Calculated properties

1. α-cristobalite SiO2(101) terminated by 4.9 non-geminal single silanol groups per nm², reaction Hf-O-H* + SiH3(NiPr2) → Hf-O-SiH3* + HNiPr2 (next cycle's ligand exchange; following O-H* + HfCl4 → O-HfCl3* + HCl and then O-HfCl3* + H2O → O-HfCl2(OH)* + HCl and then O-HfCl2(OH)* + H2O → O-HfCl(OH)2* + HCl and then O-HfCl(OH)2* + H2O → O-Hf(OH)3* + HCl; the grafted Hf is bonded to one O and one OH of the surface), 1.63 nm² cell: rev-vdW-DF2//r2SCAN+rVV10 (remark: not checked against measurements) adsorption energy before reaction (negative if bound) -0.77 eV, reaction energy (from the separated reactants to the separated products) -0.70 eV, reaction energy (from the separated reactants to the separated products, at the best site found) -0.80 eV, reaction energy (from the separated reactants to the adsorbed products, before desorption) -1.39 eV, desorption energy of the gaseous product 0.69 eV
2. H-terminated Si(001)-(2×1) except at the reaction site, reaction SiH3CH3(g) → SiH3* + CH3* (dissociative adsorption) at the two atoms of one dimer (bare Ge and bare Ge), 2.36 nm² cell: HSE06-D3(BJ)//r2SCAN+rVV10 (remark: not checked against measurements) adsorption energy before reaction (negative if bound) -0.60 eV, reaction energy (from the separated reactants to the product) -1.87 eV